When a (112̄0)-oriented wurtzite cadmium oxide surface (3.6 Å film) is calculated with PBE+D3, the calculated Eg (direct) is 1.402 eV. In the lab, bulk CdO (rocksalt, Fm-3m) shows a smallest direct gap of 2.3 eV (optical band gap). We ran r2SCAN meta-GGA on CuNiZn₂S₈ (space group P1̄) and found that its calculated band gap Eg is 0.00 eV. We ran rVV10 on GeBiSbTe₄ (space group R3m) and found that its frequency of the lowest Γ-point optical mode (negative values denote imaginary frequencies) is 34.45 cm^-1. We ran LAK on a neutral silicon-site vacancy (VSi) (site 1 of 5) in Si₅C (space group P6̄m2) (36-atom cell, Si-rich) (remark: doubtful: it includes the strain energy of another functional's geometry) and found that its ΔEf is 1.95 eV. When an antimony-on-germanium substitution (SbGe) (site 4 of 4) in ordered WGe₀.₈Si₁.₂ (space group P1) (1 in 8) is calculated with GGA-PBEsol, the length of lattice vector a is 3.263 Å, the b is 6.535 Å, the lattice parameter c is 10.33 Å, the mean dopant-site bond length (CN = 10) is 2.728 Å and the ΔV_atom/V_atom is 1.778 %. We ran GGA-PBE on a neutral chlorine-site vacancy (VCl) in a sheet of cobalt chloride (CoCl₂) (36-atom cell) and found that its WF is 5.73 eV. We ran PBE+rVV10L on a neutral O vacancy (site 3 of 3) in Ru3IrO8 (space group C2/m) (24-atom cell, from the pure elements) (remark: doubtful: it includes the strain energy of another functional's geometry) and found that its ΔEf is 3.59 eV. We ran GGA-PBEsol on a (001)-oriented fcc copper surface (14.3 Å film) and found that its surface formation energy is 1.77 J m-2. In experiments on Cu (Fm-3m), the mean surface energy is 1.65 J/m² (solid-vapour). We ran GGA-PBE on a sheet of AlGaN2 (remark: doubtful: the cell and its end members may not have kept one structure) and found that its E_mix (reference: AlN and GaN sheets of the same type) is 3.665 meV per atom. We ran GGA-PBEsol on the (001) surface of MoGe (space group P213) (9.9 Å film) and found that its ⟨dNN⟩ is 2.517 Å, its z_max − z_min of the slab's atomic positions is 8.538 Å and its shortest nearest-neighbor distance is 2.489 Å. When the (100) surface of Ta2TiC3 (space group C2/m) (19.8 Å film) is calculated with GGA-PBEsol, the ⟨dNN⟩ is 2.155 Å, the z_max − z_min of the slab's atomic positions is 17.66 Å and the shortest nearest-neighbor distance is 2.062 Å. We ran GGA-PBEsol on Si3Ge3N8 (space group C2) and found that its G_VRH is 122.1 GPa, its polycrystalline Young's modulus (Hill) is 310.9 GPa, its highest zone-center phonon frequency of the computed cell is 911.7 cm^-1, its alloy formation enthalpy from the I4̄3d parent compounds Si₃N₄ and Ge₃N₄ is 0.787 meV per atom, its ν (Hill average) is 0.273 and its HV (empirical estimate) is 18.43 GPa. We ran GGA-PBE on a neutral B vacancy (site 1 of 2) in CoNiB2 (space group Amm2) (24-atom cell) and found that its DOS near EF (about ±0.4 eV) is 0.489 states/eV per atom. When an antimony-on-germanium substitution (SbGe) in CGeSi₆ (space group P3m1) (1 in 4) is calculated with GGA-PBE, the DOS near EF (about ±0.4 eV) is 0.118 states/eV per atom. When a (101)-oriented rutile magnesium fluoride surface (7.7 Å film) is calculated with r2SCAN meta-GGA, the EA is 1.78 eV. When a neutral nitrogen-site vacancy (VN) (site 3 of 8) in ordered Ge₀.₅Si₂.₅N₄ (space group Pm) (28-atom cell) is calculated with GGA-PBEsol, the avg. 1NN radial relaxation around the defect (+ outward, − inward) is -0.135 Å and the maximum host-atom displacement Δr_max is 0.373 Å.